First-principles data

rhombohedral K3Ag3Bi2 (R-3m, no. 166) / hybrid DFT (HSE06) / calculated Eg (direct): 1.49 eV
rhombohedral ordered K0.5Na0.5BO2 (R3, no. 146) / hybrid DFT (HSE06) / calculated Eg (direct): 6.01 eV
cubic trirubidium phosphate (Rb3PO4) (P2_13, no. 198) / hybrid DFT (HSE06) / calculated Eg (direct): 5.66 eV
rhombohedral sodium hexafluoroyttrate (Na3YF6) (R3, no. 146) / hybrid DFT (HSE06) / calculated Eg (direct): 8.92 eV